Simulation summary

Sn$_{2}$GeSi (#156), (11$\bar{2}$0) in-plane biaxial strain of +1.5%
functional: mBEEF
theoretical bandgap: 0.00 eV